DFT results

InP (F-43m), C substituting for P at the P core of a 90° Shockley partial, Burgers vector 1/6⟨112⟩, line along ⟨110⟩, glide plane (111), core structure: glide set, with the double-period reconstruction, one defect per 16.7 Å of line by DFT (r2SCAN) -> distance between C and its closest neighboring atom at the core, charge -1 2.17 Å, Löwdin charge on C at the dislocation core in charge state -1 -0.86 e, distance from the dislocation core center to the most stable site, q = -1 4.2 Å, excess Voronoi cell volume in the defect-free core at its preferred segregation site (charge state -1) -5.9 %